| Crystal | Case | Theory | Unit-cell edge length a [angstrom] | c [angstrom] | ⟨dNN⟩ (dopant site, 4-fold coordination) [angstrom] | Relative change in volume per atom [%] |
|---|---|---|---|---|---|---|
| defect chalcopyrite Ga2MnS4 | Sn incorporated on the Ga sublattice (Sn_Ga) (site 1 of 2), site fraction 1/10 | r²SCAN | 5.512 | 10.31 | 2.564 | 2.375 |